[hybrid DFT (HSE06)] Ge, Ga–vacancy pair (Ga_Ge–Va_Ge), at the measured lattice, charge -2, spin 1/2, about Cs symmetry, nucleus: Ge with 4 Ge at 2.45 to 2.52 Å, 2.52 Å from the atom with the most spin, mean of 2 alike (remark: probably depends on the cell's size; sensitive to the k-mesh; rough, as it's sensitive to the k-mesh; the isotropic part lacks core polarization): principal HFCC A(⁷³Ge), smallest in magnitude = -16.0 MHz, intermediate-magnitude principal value of the ⁷³Ge hyperfine tensor = -16.6 MHz, largest-magnitude principal value of the ⁷³Ge hyperfine tensor = -26.6 MHz
[hybrid DFT (HSE06)] rutile GeO2 in P4_2/mnm, #136, Y-for-Ge substitution (Y_Ge), charge +1, spin 1, about C2v symmetry, nucleus: Ge with 6 O at 1.79 to 1.94 Å, 1.94 Å from the atom with the most spin, mean of 2 alike (remark: the isotropic part lacks core polarization): principal HFCC A(⁷³Ge), smallest in magnitude = 3.54 MHz, intermediate-magnitude principal value of the ⁷³Ge hyperfine tensor = 3.76 MHz, largest-magnitude principal value of the ⁷³Ge hyperfine tensor = 4.00 MHz